First-principles data

near-interfacial V_O center in the SiO$_2$ (amorphous)/β-Ga$_2$O$_3$(010) stack, 5.8 Å deep in the a-SiO$_2$ layer measured from interface 1, bonded to 2 Si / HSE06 (remark: one site in one model; a metastable level; includes a wider rearrangement of the stack; not converged with the cell's size; this method missed its lab check; includes rebonding) / vertical level above valence band of β-Ga2O3 (charge +1 to +2) 0.66 eV / E$_{relax}$ after vertical transition (+1 → +2) 2.45 eV / mass-weighted atomic displacement on charge capture or emission, ΔQ (+2/+1) 22.1 amu^½ Å